First-principles data

compound  space group  system  measured  theory  remark  result
gallium(III) fluoride (GaF3)  No. 166  -  GaF3 (R-3c): band gap = 9.8 eV  evGW0@r2SCAN  -  calculated band gap 9.80 eV
Ga1 Ir2 Ti8  No. 12  -  -  DFT-PBEsol  without LO-TO splitting  top zone-centre optical mode 301 cm⁻¹
NbWMo2  Immm  (010) surface, 9.0 Å film  -  DFT-HSE06  -  electron work function 4.62 eV
Cl2 Fr4 O1  -  (100)-oriented slab, film thickness ~14 Å, plane indexed on the ordered lattice, Cs replacing the outermost Fr atoms  -  DFT-PBEsol  -  E_vac − E_CBM 1.76 eV
9R-barium ruthenium trioxide  -  Co incorporated on the Ru sublattice (site 1 of 2), with 11.1% cobalt  -  r2SCAN+rVV10  -  DOS within ~0.4 eV of EF 0.576 states/eV per atom
Ca1 In1 La1 Zn1 (110) surface  No. 216  8.0 Å thick film  -  HISS  doubtful  DOS within ~0.2 eV of EF 0.418 states/eV per atom
Ag1 Al4 Co2 (11-20) surface  No. 166  5.6 Å thick film  -  DFT-r2SCAN  -  DOS within ~0.2 eV of EF 0.526 states/eV per atom; spin polarization near EF -38.69 %; maximum spin magnetic moment on a single atom 1.528 μ_B
iridium(IV) oxide (IrO2)  No. 136  Sc incorporated on the Ir sublattice, substitution level 1/8  -  rMS-RPBEl  -  DOS within ~0.4 eV of EF 0.478 states/eV per atom
L12 VRh3  -  Cu incorporated on the vanadium sublattice, substitution level 1/8  -  r2SCAN+SOC  -  substitution energy E_sub 1.76 eV
La2 Pd2 Rh1 Sn3 Y1  -  (010)-oriented slab, t_film ≈ 13 Å, surface ∥ parent {10-10}_hex, Lu replacing the outermost La  -  HISS  -  calculated band gap 0.00 eV
K1 Na1 Se2 Zn1  -  (001)-oriented slab, film thickness ~8 Å, plane indexed on the ordered lattice, Te replacing the outermost Se atoms  -  HISS  -  E_vac − E_CBM 2.45 eV
C2 Hf1 Ta1  No. 156  Nb incorporated on the Hf sublattice (site 1 of 3), substitution level 1/9  -  DFT-HSE06  -  DOS within ~0.4 eV of EF 0.204 states/eV per atom
Ni5Al  P-62m  (10-10) surface, 3.7 Å film  -  r2SCAN+rVV10  -  electron work function 4.30 eV
Au6 Mg2 Pd1 (010) surface  No. 12  7.9 Å thick film  -  DFT-PBEsol  -  calculated band gap 0.00 eV
Fe1 Sc1 Si1  No. 129  neutral Si vacancy, 24 atoms per supercell  -  DFT-PBEsol  -  DOS within ~0.4 eV of EF 0.907 states/eV per atom; spin polarization near EF -21.45 %; total magnetization of the cell 4.38 μ_B; maximum spin magnetic moment on a single atom 1.232 μ_B
Ga4 Hf1 V2 (101) surface  No. 139  16.0 Å thick film  -  DFT-r2SCAN  -  electron work function 4.68 eV
B4 Fe7 Ni1  No. 38  neutral B vacancy, pure-element reservoirs, 36-atom supercell  -  DFT-PBEsol  -  formation energy E_f 1.76 eV
B2 C2 Sr1  No. 140  -  -  DFT-r2SCAN  -  E_form -0.42 eV atom⁻¹
Mg2 Pd9 Ta1  No. 123  neutral Pd vacancy (site 3 of 4), 24 atoms per supercell  -  DFT-HSE06  -  DOS within ~0.4 eV of EF 0.380 states/eV per atom
H1 I1 Se1 Zr1  No. 160  atomically thin sheet, 2 layers thick  -  HSE06+D3(BJ)  doubtful  valence band maximum below the vacuum level 3.37 eV
Cs5HF4  I4/m  (110) surface, 6.7 Å film  -  HSE12s  -  valence band maximum below the vacuum level 3.80 eV
Co3 Mo1 Ni4 (100) surface  No. 139  6.9 Å thick film  -  DFT-PBEsol  doubtful  magnetic moment 0.51 μB/atom
gadolinium copper oxide (Gd2CuO4)  No. 139  (100) facet, 3.9 Å thick film  -  HSEsol  -  maximum spin magnetic moment on a single atom 6.799 μ_B
tellurium(IV) oxide (TeO2)  No. 15  Fe incorporated on the Te sublattice, substitution level 1/8  -  r2SCAN+rVV10  doubtful  substitution energy E_sub 0.57 eV
Ba2 Br2 C1 N2  No. 12  -  -  DFT-PBEsol  -  E_form -1.56 eV atom⁻¹
Hf1 Te1  No. 129  atomically thin sheet, 3 layers thick  -  rVV10  -  DOS within ~0.2 eV of EF 0.753 states/eV per atom
Ge1 Hf1 Ti1  No. 129  -  -  r2SCAN-L  -  DOS within ~0.4 eV of EF 0.760 states/eV per atom
rocksalt zirconium(III) nitride  -  -  -  DFT-PBEsol  -  DOS within ~0.4 eV of EF 0.321 states/eV per atom
Ga1 Ir6 Ru1  No. 123  neutral B interstitial, 32 atoms per supercell  -  r2SCAN+D3(BJ)+SOC  -  DOS within ~0.4 eV of EF 0.648 states/eV per atom
RbLiBr2  Immm  -  -  r2SCAN+D3(BJ)  -  effective mass of electrons 0.38 m0
Al1 Fe1 Ru1 Ti1 (110) surface  No. 216  4.2 Å thick film  -  DFT (LDA)  -  magnetic moment 0.37 μB/atom
Ag2GaAl6  C2/m  (100) surface, 16.9 Å film  -  r2SCAN+SOC  -  DOS within ~0.2 eV of EF 0.420 states/eV per atom